{"compound": "monoclinic Ru4Cu3Al3", "space_group": "#12", "system": "(100) face, t_film = 21.8 Å", "method": "DFT-r2SCAN", "density of states within about 0.2 eV of the Fermi energy [states/eV per atom]": 0.704}
{"compound": "orthorhombic Ba3Al2Si2", "space_group": "#71", "system": "(100) face, t_film = 4.3 Å", "method": "r2SCAN+rVV10", "density of states within about 0.2 eV of the Fermi energy [states/eV per atom]": 1.043}